Crystal & Space group & Functional & Result \\
\hline
orthorhombic Mn$_2$CrTe$_4$ & Imma, No. 74 & r²SCAN+rVV10 & ⟨V$_{Bader}$⟩(Mn) 13.1 Å3; ⟨V$_{Bader}$⟩(Cr) 13.0 Å3; ⟨V$_{Bader}$⟩(Te) 34.9 Å3 \\
rhombohedral Na$_3$CuSe$_2$ & R-3c, No. 167 & r²SCAN+rVV10 & ⟨V$_{Bader}$⟩(Na) 10.3 Å3; ⟨V$_{Bader}$⟩(Cu) 25.5 Å3; ⟨V$_{Bader}$⟩(Se) 45.1 Å3 \\